Computed values

We ran DFT (PBE) on ZrCoN2 (#166) (remark: not the ground state) and found that its net magnetization is 0.2 Bohr magnetons per atom.

We ran SCAN on RhCu (P-6m2) (+2% biaxial strain in the (0001) plane, other dimensions held) and found that its net magnetization is 0.2 Bohr magnetons per atom.

When ScMnBC (#99) is calculated with r2SCAN meta-GGA, the net magnetization is 0.6 Bohr magnetons per atom.

We ran PBE+U on Sr2GdMn3O8 (#123) and found that its net magnetization is 1.4 Bohr magnetons per atom.

When VPtS4 (#10) is calculated with r2SCAN meta-GGA, the net magnetization is 0.2 Bohr magnetons per atom.

When LuCrAsS (#129) is calculated with SCAN, the net magnetization is 0.0 Bohr magnetons per atom.

When TiAlO3 (#161) is calculated with DFT-LDA, the net magnetization is 0.2 Bohr magnetons per atom.

When BaYCr2O6 (#2) is calculated with PBE+U, the net magnetization is 0.5 Bohr magnetons per atom.

When CdCoTe2 (#115) is calculated with DFT (PBE), the net magnetization is 0.0 Bohr magnetons per atom.

We ran WC on MnPd3 (Pm-3m) (on the lattice of MnNi3) and found that its net magnetization is 0.9 Bohr magnetons per atom.

We ran DFT (PBEsol) on a sheet of MnBi2S4 (+1% biaxial strain in its plane) and found that its net magnetization is 0.7 Bohr magnetons per atom.

When EuPdCdCu (#216) is calculated with LDA (VWN), the net magnetization is 1.7 Bohr magnetons per atom.